First-principles data

Task: estimate the SevenNet-0 (machine-learned potential) result for Ni3Al2Si (P4/mmm, No. 123).
Answer: lowest q = 0 optical phonon frequency ν_opt (minus sign if imaginary) 107.9 cm⁻¹

Task: estimate the DFT-r2SCAN result for Ga3GeCN3 (Pm, No. 6).
Answer: average Ge-site bond length (4 nearest neighbors) 1.915 angstrom

Task: estimate the TASK result for CsNaGe2H6 (Pm) (remark: doubtful).
Answer: hole conductivity effective mass (directional harmonic mean) 1.448 m₀

Q: What does MACE-MPA-0 (machine-learned potential) give for Na2GeBr4 (Cmmm, No. 65)?
A: The lowest q = 0 optical phonon frequency ν_opt (minus sign if imaginary) is -56.14 cm⁻¹.

Task: estimate the DFT-HSE06 result for CrIr5 (Cmmm, No. 65) (fixed CrCu5 cell).
Answer: calculated electronic band gap 0.00 eV

Q: What does DFT-PBEsol give for CdHfO3 (R-3)?
A: The mean atomic volume is 13.0 Å³/atom.

Task: estimate the MACE-MPA-0 (machine-learned potential) result for TiWCoCu (Pmmm, No. 47).
Answer: K_0 189 GPa

Q: What does DFT-r2SCAN give for Ta4Al (I4/m, No. 87)?
A: The mean atomic volume is 17.8 Å³/atom.